DFT results

Within r2SCAN (our DFT code, on a learned potential's structure, mesh ang: 45), the clean Σ5(210) Mo GB is found to have a grain boundary excess energy of 2.247 J/m².

Within r2SCAN (our DFT code, on a learned potential's structure, mesh ang: 45), a Σ9(114) grain boundary in Cu, second form is found to have a grain boundary excess energy of 0.77 J/m².

Within r2SCAN (VASP, on a learned potential's structure, cutoff ev: 450, mesh ang: 45, semicore: True), a (10-12) grain boundary in Ru is found to have a grain boundary excess energy of 1.002 J/m².